DFT results

Zr4Ru7Ge6 (Im-3m), neutral Zr vacancy, 34-atom cell, from the pure elements / DFT-HSE06 (remark: doubtful: it includes the strain energy of another functional's geometry) / energy of formation: 5.44 eV
V8Rh (I4/mmm), point defect Vac_V[0] (next to 2 Rh and 6 V), 27-atom cell, Rh-rich / DFT-PBEsol / energy of formation: 2.82 eV
Sc6N5 (C2/m), point defect V_N[0] (site 3 of 3), 33-atom cell, Sc-rich / DFT-PBEsol / energy of formation: 0.07 eV
TiPt4S4Se6 (P3m1), point defect Pt_Se[0] (site 3 of 6), 45-atom cell, from the pure elements / vdW-DF-cx (remark: doubtful: it includes the strain energy of another functional's geometry) / energy of formation: 0.91 eV
MnCoGe (P31m), point defect V_Ge[0] (next to 3 Co and 6 Mn), 27-atom cell, from the pure elements / MACE-MPA-0 (machine-learned potential) / energy of formation: 2.52 eV
Li2SrSiO4 (I-42m), point defect Si_Li[0], 32-atom cell, from the pure elements / MACE-MPA-0+D3(BJ) (machine-learned potential) / energy of formation: 5.22 eV
LiZrRhPb (F-43m), neutral Pb vacancy, 32-atom cell, from the pure elements / DFT-PBEsol / energy of formation: 4.13 eV
In2Al2PAs3 (P3m1), point defect As_In[0] (site 2 of 2), 32-atom cell, from the pure elements / DFT-PBEsol / energy of formation: 1.41 eV
Nb2Pd9Sb (P4/mmm), point defect Pd_Nb[0], 24-atom cell, from the pure elements / DFT-r2SCAN / energy of formation: 0.45 eV
Ag4Zn2Al (Cmmm), neutral Ag interstitial, 28-atom cell, from the pure elements / DFT-PBEsol (remark: doubtful: the cells may differ in a second way, such as a distortion that only some of them made, so their differences needn't come from the stated change) / energy of formation: -0.57 eV
Hf8C5N3 (R-3m), point defect V_Hf[0] (next to 3 C and 3 N), 32-atom cell, from the pure elements / DFT-PBEsol / energy of formation: 6.20 eV
Ta2Nb2Mn (I4/mmm), neutral Nb vacancy, 25-atom cell, from the pure elements / optB86b-vdW (remark: doubtful: it includes the strain energy of another functional's geometry) / energy of formation: 2.95 eV